Computed values

Formula	System	Method	Remark	Ionization energy [eV]
GeSSe	sheet	DFT (r2SCAN)	doubtful	6.34
In3GaSe3S	2D sheet, -1.2% in-plane biaxial strain	vdW-DF2	doubtful	6.06